First-principles data

1. Na2MgSnS4 [P2/m]: r²SCAN+rVV10 net magnetic moment μ 0.0 μB per atom
2. MgNaP [P6₃mc]: r2SCAN net magnetic moment μ 0.0 μB per atom
3. CoBO3 [P6322]: r2SCAN net magnetic moment μ 0.0 μB per atom
4. Cd₉Nb₇Zr₂ [P4/mmm]: r2SCAN net magnetic moment μ 0.0 μB per atom
5. V₃K₂O₈ [P2₁2₁2]: HSE06 (remark: the magnetic order is undecided) net magnetic moment μ 0.1 μB per atom
6. TlSbSiO₅ [R-3]: r²SCAN+rVV10 net magnetic moment μ 0.0 μB per atom
7. palladium monoselenide [P4₂/m]: HSE06 net magnetic moment μ 0.0 μB per atom
8. Al₃Be₂BS₈ [P-4]: HSE06 net magnetic moment μ 0.0 μB per atom
9. ordered Sr₀.₅Ca₀.₅SnO₃ [R-3]: HSE06 net magnetic moment μ 0.0 μB per atom
10. InCu [P6/mmm]: r²SCAN+rVV10 net magnetic moment μ 0.0 μB per atom
11. NiMgO₂ [P4₂/mmc]: r²SCAN+U net magnetic moment μ 0.0 μB per atom
12. Hf₃YN₅ [Cmcm]: r2SCAN net magnetic moment μ 0.0 μB per atom
13. CoAuO2 [R-3m]: r²SCAN+U net magnetic moment μ 0.0 μB per atom
14. WVCsO₆ [Cc]: HSEsol net magnetic moment μ 0.0 μB per atom
15. Zr₃Ba₄O₁₀ [I4/mmm]: r2SCAN net magnetic moment μ 0.0 μB per atom
16. Be₂Rh [I4/mmm]: r2SCAN net magnetic moment μ 0.0 μB per atom
17. PoO₄Se [Pmc2₁]: r²SCAN+rVV10 net magnetic moment μ 0.0 μB per atom
18. CuAsSe [Pnma]: r2SCAN net magnetic moment μ 0.0 μB per atom
19. ordered Mg₀.₅Zn₀.₅P₂ [P4₁]: HSEsol net magnetic moment μ 0.0 μB per atom
20. Ge₃Te₄ [R-3m]: r2SCAN net magnetic moment μ 0.0 μB per atom
21. Ni₂CaSi₂ [I4/mmm]: r2SCAN net magnetic moment μ 0.0 μB per atom
22. MgAl2SiN4 [I-42m]: r2SCAN net magnetic moment μ 0.0 μB per atom
23. InTa2Se4 [R-3m]: r2SCAN (remark: the magnetic order is undecided) net magnetic moment μ 0.1 μB per atom
24. CoBiSe [P2₁3]: r²SCAN+rVV10 net magnetic moment μ 0.0 μB per atom
25. ordered GeTe₀.₂₅Se₀.₇₅ [R3m]: r²SCAN+rVV10 net magnetic moment μ 0.0 μB per atom
26. Zr₂HfSe₆ [P-31m]: r²SCAN+rVV10 net magnetic moment μ 0.0 μB per atom
27. BeTiBO4 [Pnma]: r2SCAN (remark: the magnetic order is undecided) net magnetic moment μ 0.1 μB per atom
28. PtRb₆Ge₂O₂S₆ [P2₁/c]: rev-vdW-DF2 net magnetic moment μ 0.0 μB per atom
29. HfAl3C3 [P63/mmc]: r2SCAN net magnetic moment μ 0.0 μB per atom
30. Rb3O [P-3m1]: optB86b-vdW net magnetic moment μ 0.0 μB per atom
31. MgSc₄B₄ON₂ [R-3m]: r2SCAN net magnetic moment μ 0.0 μB per atom
32. InTiHf₂B₄ [P-6m2]: PBEsol net magnetic moment μ 0.0 μB per atom